{"compound": "Ni3Cu", "space_group": "I4/mmm, tetragonal", "system": "N(i)", "method": "DFT (r2SCAN)", "E_bind (single N interstitial) [eV]": -0.75, "ΔV_rel(N_i) [Å³]": 7.9, "difference in total cell magnetic moment (with minus without one interstitial N atom) [μ_B]": -1.84}
{"compound": "KRh2Ge2", "space_group": "I4/mmm, tetragonal", "system": "He(i)", "method": "DFT (r2SCAN)", "E_bind (single He interstitial) [eV]": -0.88, "ΔV_rel(He_i) [Å³]": 19.7}